First-principles data

Ta2Fe2SnTe (space group P-4m2), (100) surface, no spin | r2SCAN+rVV10 (remark: may be polar) | E_surf: 2.48 J/m2
Ca2FeOsO6 (space group Pna2_1) | r2SCAN+U | calculated Kane energy at the minimum direct band gap: 0.05 eV | calculated absorption onset relative to the band gap: 0.04 eV | Δn(589 nm): 1.036 | index of refraction n for 589 nm light: 2.62